Simulation summary

Ni2Sb3 in R-3c, No. 167
functional: DFT-r2SCAN
bulk modulus K: 100 GPa

Nb2WZn in P4/mmm, No. 123
functional: DFT-r2SCAN
bulk modulus K: 192 GPa

ordered Cd0.25Zn0.75Te in P-43m, No. 215
functional: r²SCAN+rVV10
bulk modulus K: 49 GPa

Co3NiGa4 in P4/mmm, No. 123
functional: DFT-r2SCAN
bulk modulus K: 180 GPa

C6H6N2S in P21/c, No. 14
functional: r²SCAN+rVV10
bulk modulus K: 13 GPa

ScInF4 in C2/c, No. 15
functional: DFT-r2SCAN
bulk modulus K: 26 GPa

BaAlRuO6 in P312, No. 149
functional: DFT-r2SCAN
bulk modulus K: 92 GPa

KCd(NO2)3 in R3, No. 146
functional: DFT-r2SCAN
bulk modulus K: 35 GPa

Zr2Nb2Ru in I4/mmm
functional: DFT-r2SCAN
bulk modulus K: 154 GPa

Y5CoTe4 in I4/m, No. 87
functional: r²SCAN+rVV10
bulk modulus K: 56 GPa

CaSnTe2 in P4/mmm, No. 123
functional: r²SCAN+rVV10
bulk modulus K: 44 GPa

CsPbBr3 in P4/mbm
functional: r²SCAN+rVV10
bulk modulus K: 22 GPa
observed: CsPbBr3 (Pnma): bulk modulus 15.5 GPa

Sc3Ir5B2 in P4/mbm, No. 127
functional: DFT-r2SCAN
bulk modulus K: 225 GPa

Hf3TaAl2C2 in P3m1
functional: DFT-r2SCAN
bulk modulus K: 159 GPa

YPt3P in P4mm
functional: DFT-r2SCAN
bulk modulus K: 184 GPa

NbPd4Pt4 in I4/mmm
functional: DFT-r2SCAN
bulk modulus K: 228 GPa

Ag2Au3Sb in Cmmm
functional: DFT-r2SCAN
bulk modulus K: 110 GPa

Sr4Te2SeS in P2/m
functional: r²SCAN+rVV10
bulk modulus K: 42 GPa

TiNi3 in P63/mmc, No. 194
functional: DFT-r2SCAN
bulk modulus K: 214 GPa

Ca2Rh2Cu in Immm, No. 71
functional: DFT-r2SCAN
bulk modulus K: 84 GPa

ordered Ba0.6Sr0.2Ca0.2 in Cmcm, No. 63
functional: DFT-r2SCAN
bulk modulus K: 10 GPa

CaGa2Te4 in Cccm, No. 66
functional: r²SCAN+rVV10
bulk modulus K: 31 GPa

Hf3RhSi3 in Cmcm
functional: DFT-r2SCAN
bulk modulus K: 178 GPa

C8H7KO2S in P21/c, No. 14
functional: r²SCAN+rVV10
bulk modulus K: 15 GPa

Zr10Ge7 in P-31m, No. 162
functional: DFT-r2SCAN
bulk modulus K: 130 GPa

Sr2MgSnS5 in Cmc21, No. 36
functional: DFT-r2SCAN
bulk modulus K: 44 GPa

Rh2ZnIn5 in P42/m, No. 84
functional: DFT-r2SCAN
bulk modulus K: 92 GPa

CaAuCd in Pnma, No. 62
functional: DFT-r2SCAN
bulk modulus K: 61 GPa

MnHf(AsO4)2 in I-4m2
functional: r²SCAN+U
bulk modulus K: 166 GPa

CuRhF6 in P-31c, No. 163
functional: DFT-r2SCAN
bulk modulus K: 74 GPa

Nb4NiB in P4/mcc
functional: DFT-r2SCAN
bulk modulus K: 213 GPa

MgB12 in Fm-3m, No. 225
functional: DFT-r2SCAN
bulk modulus K: 209 GPa